ScSi (scandium silicide) [Cmcm], Sc-site vacancy; RPBE + dilute-defect thermodynamics (remark: not checked against measurements); effective formation energy at low temperature (stoichiometric crystal): 1.94 eV
intermetallic AuAl2 [Fm-3m], Al-on-Au antisite; RPBE + dilute-defect thermodynamics (remark: not checked against measurements); effective formation energy at low temperature (stoichiometric crystal): 1.15 eV
intermetallic Al3Ti [I4/mmm], Ti-site vacancy, tetragonal D0_22-ordered, space group I4/mmm (No. 139); r2SCAN + dilute-defect thermodynamics (remark: not checked against measurements); effective formation energy at low temperature (stoichiometric crystal): 1.45 eV
intermetallic Al5Mo [R-3c], Mo-on-Al antisite, 12c sublattice of Al; RPBE + dilute-defect thermodynamics (remark: not checked against measurements); effective formation energy at low temperature (stoichiometric crystal): 2.15 eV